Computed values

We ran DD-PBE0 on HSE06 geometries on a Cd-for-Ga substitution adjacent to a Fe-for-Ga substitution (Cd_Ga–Fe_Ga) in α-gallium nitride (charge -1, spin 5/2, about Cs symmetry, nucleus: Ga with 4 N at 1.90 to 1.95 Å, 3.24 Å from the atom with the most spin, mean of 2 alike) and found that its CQ(⁶⁹Ga) is -11.6 MHz and its net spin within the atom's Voronoi cell is 0.009 electrons.
When Zr on Ga's site next to interstitial O in β-Ga2O3 in C2/m (charge 0, spin 1/2, on the Ga site with 6 O at a mean 2.00 Å, about C1 symmetry, nucleus: Ga with 5 O at 1.86 to 2.00 Å, 2.0 Å from the atom with the most spin) is calculated with HSE06 hybrid DFT (remark: this charge is never the stable one), the CQ(⁶⁹Ga) is 21.7 MHz, the EFG asymmetry (Vxx − Vyy)/Vzz is 0.38, the net spin within the atom's Voronoi cell is -0.010 electrons, the s contribution to the site's PAW-sphere spin magnetisation is -0.005 electrons, the local p-channel spin population (PAW-sphere projection) is -0.007 electrons and the Nd↑ − Nd↓ in the atom's PAW sphere is 0.001 electrons.